First-principles data

r²SCAN+rVV10 predicts that an initially uncovered monoclinic-phase HfO2 (-111) facet following adsorption of 6.9 HBr per square nanometre (surface area of 1.31 nm² per cell) (remark: a rebuilt layer, which a real surface needn't reach; from a provisional projection) has a ⟨ICOHP⟩ of intact Hf–O back bonds, before modification, surface Hf sites taking up 1 added Br of -4.30 eV and a bond-averaged ICOHP for intact back bonds from surface Hf with 1 added Br to neighboring O, after modification of -4.49 eV. r²SCAN+rVV10 gives initially bare α-Al2O3(0001) with 5.1 × 10¹⁴ O atoms/cm² each replaced by 2 Cl (surface area of 1.37 nm² per cell) (remark: a rebuilt layer, which a real surface needn't reach; from a provisional projection) a ⟨ICOHP⟩ of intact Al–O back bonds, before modification, surface Al sites taking up 1 added Cl of -5.25 eV and a bond-averaged ICOHP for intact back bonds from surface Al with 1 added Cl to neighboring O, after modification of -5.13 eV. r²SCAN+rVV10 predicts that chlorine-modified amorphous InGaZnO4 (bare starting surface, 6.0 substitutions/nm², each replacing one O with 2 Cl) (surface area of 1.16 nm² per cell) (remark: a rebuilt layer, which a real surface needn't reach; from a provisional projection; one patch of a glass that a learned potential made) has a ⟨ICOHP⟩ of intact Zn–O back bonds, before modification, surface Zn sites taking up 2 added Cl of -1.70 eV and a bond-averaged ICOHP for intact back bonds from surface Zn with 2 added Cl to neighboring O, after modification of -1.86 eV. r²SCAN+rVV10 predicts that the hydroxylated (101) surface of α-cristobalite SiO2, initially with 4.9 single silanol groups nm⁻², after adsorbing 3.7 HF nm⁻² (surface area of 1.63 nm² per cell) (remark: from a provisional projection) has a ⟨ICOHP⟩ of intact Si–O back bonds, before modification, surface Si sites taking up 1 added F of -8.97 eV and a bond-averaged ICOHP for intact back bonds from surface Si with 1 added F to neighboring O, after modification of -9.20 eV.